Task: estimate the r2SCAN+rVV10 result for bilayer MoSSe at the midpoint between AbA/BcB and AbA/CaC stacking (bottom layer S-Mo-Se, top layer Se-Mo-S, read upward) (compressive normal stress of 4 GPa across the layers, letters run bottom to top, capital letters denote anions) (remark: not checked against measurements).
Answer: relative stacking enthalpy (AbA BcB set to zero) 35.11 meV per unit cell and vdW gap d_vdW (atomic plane to atomic plane) 3.040 angstrom